With vdW-DF2, we obtain for Ba3Sr3SnGeO2 (R-3m) (remark: doubtful: the cell and its end members may not have kept one structure) an energy of mixing from Ba3Sr3Sn2O2 and Ba3Sr3Ge2O2 in the R-3m structure of 2.553 meV/atom.